| Formula | Symmetry | System | Method | Remark | Highest optical phonon frequency at Γ [cm^-1] |
|---|---|---|---|---|---|
| In6SbAs2P3 | P31m | +2% biaxial strain in the (0001) plane | PET-MAD-S 1.6 (machine-learned potential) | without LO-TO splitting | 294 |
| MoTiN2 | P-6m2 | - | PET-OMat-S (machine-learned potential) | without LO-TO splitting | 628 |
| AlNaSSe | R3m | in the AgAlSSe lattice | PET-MAD-S 1.6 (machine-learned potential) | without LO-TO splitting | 620 |
| SnSe | - | sheet, on the lattice of GeSe | DFT-PBEsol | without LO-TO splitting | 190 |